## 4H-SiC in P63mc, interstitial C next to interstitial H, 4H polytype, charge +1, Cs symmetry, local vibrational mode: the 5th highest of 6, mostly of atoms other than the defect's H and C
DFT (r2SCAN) results
remark: may lie within the host's longitudinal optical band
modal kinetic energy fraction (one C at 1.34 Å from the defect C): 0.59
squared amplitude of the normalized mass-weighted eigenvector on a nearby Si atom (larger value of 2 such atoms): 0.11
normalised kinetic energy distribution (KED) weight of the Si atom contributing less to the mode out of 2 nearby: 0.06
fraction of the mode's kinetic energy localized on the defect's H atom: 0.05

## Si (elemental silicon), N–N complex (N_i–N_i), charge 0, C2h symmetry, local vibrational mode: the 3rd highest of 8, shared by the defect's N and N
DFT (r2SCAN) results
mode kinetic energy fraction on the second of the defect's two N atoms: 0.34
fractional contribution of one of the defect's two nitrogen atoms to the kinetic energy of the mode: 0.34
fraction of the mode's kinetic energy on a Si atom 1.73 Å from the defect's N atom (larger fraction of 2 such atoms): 0.15
lesser of the fractional contributions to the mode kinetic energy from the 2 Si neighbours 1.73 Å away from the N of the defect: 0.15
angular deviation from ⟨100⟩ of the motion of the other atom of the defect's nitrogen pair: 27 °

## beta-trisilicon tetranitride, H–C complex (H_i–C_Si), charge -1, Cs symmetry, local vibrational mode: the 3rd highest of 4 found about its light atoms, a bend or wag of H across its bond to C
DFT (r2SCAN) results
remark: the defect has a further local mode, which wasn't calculated
fraction of the mode's kinetic energy localized on the defect's H atom: 0.92
squared amplitude of the normalised mass-weighted eigenvector on one N atom at a distance of 1.55 Å from the defect C: 0.03
squared amplitude of the normalised mass-weighted eigenvector on one N atom at a distance of 1.54 Å from the defect C: 0.03
fraction of the mode's kinetic energy localized on the defect's C atom: 0.02
tilt of the defect H atom's oscillation direction away from the c-axis: 0 °

## m-hafnium(IV) oxide, N–In complex (N_O–In_Hf), charge +1, at a 3-fold site of O, C1 symmetry, local vibrational mode: the only one, mainly a stretch of O-N
DFT (r2SCAN) results
fraction of the mode's kinetic energy localized on the defect's N atom: 0.56
squared amplitude of the normalised mass-weighted eigenvector on one O atom at a distance of 1.41 Å from the defect N: 0.43

## GaN (gallium mononitride), N–H complex (N_i–H_i), charge 0, C1 symmetry, local vibrational mode: the 5th highest of 8
DFT (r2SCAN) results
fraction of the mode's kinetic energy localized on the defect's N atom: 0.80
fraction of the mode's kinetic energy localized on the defect's H atom: 0.04
fractional contribution to the mode kinetic energy from a Ga neighbour 1.87 Å away from the N of the defect: 0.03
fractional contribution to the mode kinetic energy from a Ga neighbour 1.86 Å away from the N of the defect: 0.03
tilt of the defect N atom's oscillation direction away from the c-axis: 85 °

## low quartz (silicon(IV) oxide), Sn–C complex (Sn_Si–C_O), charge -1, C1 symmetry, local vibrational mode: the only one, mainly a stretch of Si-C, in a phonon gap
DFT (r2SCAN) results
fraction of the mode's kinetic energy localized on the defect's C atom: 0.67
fractional contribution to the mode kinetic energy from a Si neighbour 1.78 Å away from the C of the defect: 0.23
tilt of the defect C atom's oscillation direction away from the c-axis: 66 °